According to HSE06 ΔSCF on r²SCAN+rVV10 geometries, a surface Hf atom (bonded to 6 O, and to O of the adsorbate; 1.6 Å below the adsorbate-free surface's top heavy atom; one of 2 alike) beside the adsorbed product of the step O-Si(OEt)3* + H2O → O-Si(OH)(OEt)2* + EtOH (earlier: Si(OEt)4 binds at O-H and loses OEt as EtOH) on HfO2(-111) (monoclinic, hydroxylated, 2.3 terminal OH nm⁻² + 2.3 bridging OH nm⁻²) (adsorption density 0.76 nm⁻²) (remark: its lab check passed, but had no case like this; the product may have lower forms; less sure for a transition metal in a compound) has a ΔE_B(Hf 4f7/2) relative to the substrate line of 0.21 eV.
According to PBEsol ΔSCF on r²SCAN+rVV10 geometries, a Hf atom (in C13H17HfO; bonded to O and 10 C, and to O of the surface) of reacted Hf(MeCp)2Me(OMe) (split into C13H17HfO (on Mo and O) and CH3 (on Mo)) on O-covered Mo(110) (0.50 ML, threefold sites, 2×1) (adsorption density 0.55 nm⁻²) (remark: not checked against measurements; other products may be lower; less sure for a transition metal in a compound) has a core-level Hf 4f7/2 binding-energy shift (relative to Hf bonded to O and 11 C in gaseous Hf(MeCp)2Me(OMe), after adding the adsorbate-free surface's work function) of 0.46 eV.